First-principles data

Crystal & Symmetry & Method & Remark & Enthalpy of mixing ΔH$_{mix}$ from the Cmmm end members Nb$_{3}$Pd and Hf$_{3}$Pd [meV per atom] \\
\hline
Hf$_{3}$Nb$_{3}$Pd$_{2}$ & Immm & SevenNet-l3i5 (machine-learned potential) & doubtful: the cell and its end members may not have kept one structure & -13.68 \\